Calculations on HF-mediated Si–O bond scission in the SiO2 model cluster SiF3-OSi(OH)3 in water (cluster-continuum, 1 added explicit waters, etchant at 1 M, addition–elimination via an adduct) with r²SCAN-D4/SMD//B3LYP-D4 (remark: this method missed its lab check; a structure keeps a stray imaginary mode) yield a Gibbs energy of the second intermediate relative to the separated reactants (adduct, 25 °C) of 17.8 kJ/mol.
Calculations on the reaction Si(OSiH3)2(OH)-OSiH3 + HF + HCl (aq, Si-O cleavage, SiO2 cluster model) (with 3 extra water molecules treated explicitly, 1 mol L⁻¹ preassembled etchant, via an associative pathway) with PBE0-D3(BJ)/SMD//B3LYP-D4 (remark: this method missed its lab check) yield a Gibbs energy of the second intermediate relative to the separated reactants (adduct, 25 °C) of 56.8 kJ/mol and a Gibbs energy of the third transition state relative to the separated reactants (H transfer, 25 °C) of 55.3 kJ/mol.